First-principles data

Within DFT-r2SCAN, the 11 non-hydroxyl O atoms (those within 4 Å of the defect) at interstitial H (charge -1; as a hydroxyl; nearest metals Ga at 2.4 Å, Ga at 2.5 Å, Ga at 2.6 Å, Ga at 2.8 Å and Zn at 3.0 Å) in amorphous Ga-Zn oxide (Ga:Zn = 2:1) (remark: not checked against measurements; a learned potential made the glass; metals trap two of the electrons; includes a lasting rearrangement of the glass; without the cell's charged background, about 0.2 eV higher per unit of positive charge) is found to have an average defect-induced change in the initial-state O 1s binding energy of the same atoms of -0.15 eV. Within HISS, a-HfO2/a-Al2O3 interface with a nearby oxygen vacancy (5.5 Å deep in the a-HfO2 layer measured from interface 1, bonded to 3 Hf) (remark: one site in one model; not converged with the cell's size; a lower structure may be missing; the same calculation in HSE06 missed its lab check) is found to have a (+2/0) charge transition level above the a-HfO2 VBM of 5.04 eV. Within ωB97M-V/SMD//B3LYP-D4, the first intermediate of Ge–O bond scission in Ge(OH)-OGeOH (GeO cluster model) by HCl in water (3 further explicit waters, etchant at 1 mol/L, its parts already together, associative path; at this point: adduct) is found to have a Ge-O Wiberg bond order (bond to the leaving group) of 0.80, an intrinsic atomic orbital (IAO) charge on the Ge center of 0.91 e and an intrinsic atomic orbital (IAO) charge of the departing oxygen of -0.91 e. Within G0W0@r2SCAN + r2SCAN+rVV10 relaxation energies, Pb on Mo's site in 2H-MoSe2 (space group P63/mmc) (remark: spin-orbit coupling matters here, and is left out; not converged with the cell's size; not checked against measurements) is found to have a (2-/-) defect level above the top of the valence band of 0.98 eV. The (Va_Mg–N_O) defect complex in MgO (magnesium oxide) (charge q = +1, electron spin 1, symmetry ≈ Cs) was studied in r2SCAN on HSE06 geometries, where its total net spin on magnesium atoms equals 0.07 electrons, its total net spin on nitrogen atoms equals 1.37 electrons and its total net spin on oxygen atoms equals 0.56 electrons. decomposition of Zn(Me-amd)* to Zn* and Me-amd* on cobalt (0001) (Me-amd: N,N'-dimethylacetamidinate) was studied in optB88-vdW//rev-vdW-DF2 (remark: the same calculation in rev-vdW-DF2 missed its lab check; the saddle has no imaginary mode on a rigid slab), where its activation energy from the adsorbed reactant equals 0.11 eV. An In atom (in C2H6In; bonded to 2 C, and to O of the surface) of the adsorbed product of the step InMe3 → InMe2* + Me* on (0001) face of ruthenium with 25% of its hcp hollows filled by oxygen in a 2×2 superstructure (θ = 0.99 nm⁻²) was studied in RPBE ΔSCF on r2SCAN+rVV10 geometries (remark: its lab check passed, but had no case like this; its calibration, in a metal, may not carry over; the product may have lower forms), where its In 3d5/2 binding energy (referenced to the Fermi level, calibrated to one measured line) equals 445.38 eV. Within HSE06 on r2SCAN+rVV10 geometries, the polar Pca2₁ phase of ZrO2 with 6.25 cat.% In and compensating vacancies on 1.56% of O sites (ε_xx = ε_yy = +2% referred to the polar phase's (001) plane, this phase's own lowest-energy orientation, one SQS realization, Zr30In2O63) (remark: not checked against measurements) is found to have an energy above the polar Pca2_1 film of -13.8 meV per formula unit. Ga substituting for As near the interface of Al2O3 on In0.5Ga0.5As(110) (0.7 Å into the In0.5Ga0.5As from interface 1, the upper (110) face of In0.5Ga0.5As against Al2O3, at a site bonded to 1 Al + 2 Ga + 1 In) was studied in HISS (remark: one site in one model; includes a wider rearrangement of the stack; the same calculation in HSE06 missed its lab check), where its trap energy E_T − E_V for the +2/+1 transition, with respect to the In0.5Ga0.5As valence band equals 0.07 eV and its trap energy E_T − E_V for the +1/0 transition, with respect to the In0.5Ga0.5As valence band equals 0.11 eV. AlH(CH3)2(ads) → AlH(CH3)(ads) + CH3(ads) on Al3Ti(110) (Al termination, I precoverage 6.4 nm⁻²) (in-plane cell area 1.4 nm²) was studied in optB88-vdW//rev-vdW-DF2 (remark: the same calculation in rev-vdW-DF2 missed its lab check on clean surfaces' barriers; the layer has a lower arrangement that the search missed; the surface itself rearranges; counts from the reactant's rearranged layer; any barrier to entering the layer is left out), where its transition-state energy referenced to the vapor-phase reactant equals -0.47 eV. K on Ga's site in beta-Ga2O3 (space group C2/m) (charge -1, spin 1/2, on the Ga site with 6 O at a mean 2.00 Å, about C1 symmetry, nucleus: Ga with 6 O at 1.93 to 2.08 Å, 3.26 Å from the atom with the most spin) was studied in DFT-HSE06 (remark: this charge is never the stable one), where its ⁶⁹Ga quadrupolar coupling constant C_Q equals 9.86 MHz, its EFG asymmetry parameter η equals 0.14, its site spin magnetisation (Voronoi-cell integration) equals -0.001 electrons, its s-projected spin magnetization within the atom's PAW sphere equals -0.001 electrons and its p contribution to the site's PAW-sphere spin magnetisation equals -0.001 electrons. The (Va_Ge–C_Ge) defect complex in Ge (at the measured lattice, charge -3, spin 1/2, about Cs symmetry, nucleus: Ge with 4 Ge at 2.44 to 2.48 Å, 3.55 Å from the atom with the most spin) was studied in r2SCAN on HSE06 geometries, where its site spin magnetisation (Voronoi-cell integration) equals 0.038 electrons. Within r2SCAN with a full core hole, an O atom (neighbours Ga at 1.88 Å (which has 4 O), Zn at 1.94 Å (4 O), Zn at 2.05 Å (4 O), Zn at 2.27 Å (4 O); 2.79 Å from the defect) at an O vacancy (charge +2; the missing O was bonded to 4 Zn; nearest metals Zn at 2.1 Å, Zn at 2.6 Å, Zn at 2.7 Å, Zn at 2.8 Å and Zn at 3.4 Å) in amorphous ternary oxide containing gallium and zinc in a mole ratio of 1 to 5 (remark: such values missed their lab check; a learned potential made the glass) is found to have a shift in the O K-edge absorption threshold with respect to the same atom without the defect of -0.23 eV and an O K-edge XANES centroid shift (same atom, with defect minus without) of 0.15 eV. Within DFT-HSE06, the Ca adatom defect in free-standing monolayer WS2 (2H phase) (remark: such values missed their lab check) is found to have a (+/2+) defect level above the top of the valence band of 0.60 eV, a (+/2+) defect level below the bottom of the conduction band of 1.76 eV and a vacuum-aligned ε(+2/+1) of -5.51 eV. Ti_Y in bixbyite Y2O3 (Y site with 6 O ligands, mean bond length 2.28 Å, net spin moment 1 μB when the charge is +2 and 0 μB when it is +1, metastable geometry at charge +1) was studied in HSE06 + one-dimensional multiphonon theory (remark: the host also self-traps holes; such values missed their lab check badly, and real capture can be far faster), where its σ_p (direct multiphonon, 300 K, q = +1) equals 1.7e-21 cm², its σ_p (direct multiphonon, 150 K, q = +1) equals 3.6e-24 cm², its σ_p (direct multiphonon, 450 K, q = +1) equals 2.8e-20 cm², its hole trapping coefficient at 300 K via direct multiphonon emission, trap charge state +1 prior to capture equals 1.2e-14 cm³/s and its E_a of the hole-capture cross-section σ_p(T) around 300 K (initial charge state q = +1) equals 0.20 eV. Within RPBE on rescaled r2SCAN geometries, a suspended 1.34 nm diameter [100]-oriented nanowire of intermetallic Ru2Al3 (space group I4/mmm) (32 atoms per unit cell, composition Al19Ru13) (remark: its moments gain little, and may vanish with more k-points; another spin state competes) is found to have a maximum atomic magnetic moment of 0.13 μB, a lowest signed atom-resolved magnetic moment (positive along the largest moment) of 0.00 μB and a sum of local magnetic moments per 32-atom cell of 0.17 μB. A Zn atom (in C2H5Zn; bonded to C, and to 3 O of the surface) of the adsorbed product of the step O-H* + ZnEt2 → O-ZnEt* + C2H6 on hydroxylated (-111) facet of m-ZrO2 bearing 2.3 terminal and 2.3 bridging OH groups plus 2.3 adsorbed H2O per nm² (θ = 0.75 nm⁻²) was studied in HSE06 ΔSCF on r2SCAN+rVV10 geometries (remark: not checked against measurements; the product may have lower forms), where its Zn 2p3/2 core-level shift vs. Zn bonded to 2 C in gas-phase diethylzinc equals -2.22 eV. Interstitial H in Rh (space group Fm-3m) (108-site supercell) was studied in DFT-r2SCAN, where its Bader charge on H equals -0.08 e, its closest H-Rh contact equals 1.94 Å, its nearest-neighbour coordination of hydrogen equals 6, its relaxation volume ΔV_rel equals 2.5 Å^3 and its isotropic part of the elastic dipole tensor equals 4.4 eV. Within HISS, C on Si's site near the interface of nitrided SiO2 on the polar faces of 4H-SiC (3.9 Å into the 4H-SiC from interface 2, the C face, (000-1), of 4H-SiC against nitrided SiO2, at a site bonded to 4 C, Fermi level at the VBM of 4H-SiC, against graphite and Si) (remark: one site in one model; not checked against measurements) is found to have a formation energy of the +1 charge state of 4.33 eV, a formation energy of the 0 charge state of 4.36 eV, a formation energy of the -1 charge state of 8.48 eV and a formation energy of the -2 charge state of 11.93 eV. The etch step *HfF4 + HF(g) → *HfF4-F + H (on 1 O), where F is shared with Hf (HF splitting its H-F bond) on amorphous HfO2 with 6.7 F per nm² (at a site where one Hf atom starts bonded to O at 1.96, O at 2.03, O at 2.03, F at 2.16, F at 2.18, F at 2.25, F at 2.43 Å, 1.19 nm² cell) was studied in r2SCAN+rVV10 (remark: one patch of a glass that a learned potential made; one site of one small amorphous model; the saddle covers only a later part of the step; the surface is metastable, as it has a lower form), where its ZPE correction to E_a (from the adsorbed state) equals 0.05 eV and its zero-point energy correction to the transition-state energy, relative to the separated reactants equals 0.11 eV. a single interstitial Ge atom in a-Ru72B28 (relaxation started from the biggest holes in the network, averaged over sites) was studied in DFT-r2SCAN (remark: not checked against measurements; a learned potential made the glass), where its E_sol vs. bulk Ge equals 0.30 eV. An H atom (neighbours Ga at 1.63 Å (which has 2 O), Zn at 2.20 Å (4 O); nearest O at 2.55 and 2.65 Å) at an O vacancy with one H 2.9 Å away (charge -1; as H on metal; the missing O was bonded to 3 Ga; the metals nearest to the vacant site are Ga at 1.5 Å, Ga at 1.6 Å, Ga at 2.1 Å, Ga at 3.1 Å and Ga at 3.5 Å) in amorphous Ga-Zn oxide (Ga:Zn = 5:1) was studied in DFT-r2SCAN (remark: such values missed their lab check, which had only other elements; a learned potential made the glass; metals trap two of the electrons), where its ²H NMR quadrupolar coupling parameter C_Q equals 0.060 MHz and its EFG asymmetry parameter η equals 0.06. Within r2SCAN+rVV10, wurtzite Zn0.67Mg0.33O containing 16.7 at.% calcium relative to total cations (zero stress, one Zn24Mg16Ca8O48 special quasirandom structure (SQS), single-domain) is found to have a frozen-ion piezoelectric constant e33 of -0.39 C/m2, a relaxed-ion minus clamped-ion piezoelectric constant e33 of 2.23 C/m2 and a clamped-ion elastic stiffness constant c33 of 249 GPa. Within rev-vdW-DF2, the elementary step SiF(ads) + H(ads) → HF(ads) + Si(ads) on Pt(111) (remark: not checked against measurements) is found to have a reaction energy for separately adsorbed reactants and products of 1.97 eV.